Calculated properties

Ca3Ni2Si7 (space group Cmmm) / DFT-r2SCAN / interband ε2 (3 eV) 15 / interband ε2 (5 eV) 7.8
FSeTe (space group P-1) / r2SCAN+rVV10 / interband ε2 (3 eV) 6.1 / interband ε2 (5 eV) 9.9
CaRhIrSi2 (space group I-4m2) / DFT-r2SCAN / interband ε2 (3 eV) 10 / interband ε2 (5 eV) 5.9
La6RuRhIn2 (space group R-3) / DFT-r2SCAN / interband ε2 (0.5 eV) 65 / interband ε2 (0.75 eV) 54 / interband ε2 (1 eV) 39 / interband ε2 (1.25 eV) 29 / interband ε2 (1.5 eV) 27 / interband ε2 (2 eV) 22